Calculated properties

Task: estimate the SCAN result for AlBN2 in P3m1.
Answer: enthalpy of formation -1.10 eV per atom

Q: What does GGA-PBE give for orthorhombic Ga₃AsBi₂ in Imm2 (on the lattice of Ga3AsSb2) (remark: doubtful)?
A: The density of states N(E) averaged over approximately EF ± 0.2 eV is 0.044 states/eV per atom.

Q: What does GGA-PBE give for marcasite-type RuAs₂ in Pnnm?
A: The Voigt–Reuss–Hill shear modulus is 105.2 GPa, the VRH Young's modulus is 255.6 GPa, the ν_VRH is 0.215, the aggregate compressional wave velocity VP is 6.000 km s⁻¹ and the shear sound speed (polycrystalline) is 3.615 km s⁻¹.

Task: estimate the vdW-DF-cx result for rhombohedral Mn₂P₂S₃Se₃ in R3 (remark: doubtful: it includes the strain energy of another functional's geometry).
Answer: enthalpy of formation -0.35 eV per atom